Calculated properties

According to DFT (r2SCAN), a free-standing 0.79 nm diameter [110] nanowire of TaC [Fm-3m] (14 atoms per repeat, as Ta7C7) (remark: not checked against measurements; magnetic here, unlike the bulk, perhaps spuriously) has an E − E_bulk per atom at 0 K of 1.187 eV atom⁻¹ and an excess energy normalized by the nominal surface area at 0 K of 3.38 J/m2.